We ran HSE on BaGeTeO6 (P-6c2, no. 188) and found that its calculated band gap is 4.94 eV.